Calculations on Sc2SiBSe (space group P-6m2) with r²SCAN yield an E$_{compound}$ − E$_{competing}$ phases of 48 meV atom⁻¹ and a DOS at E$_{F}$ of 0.33 per eV per atom.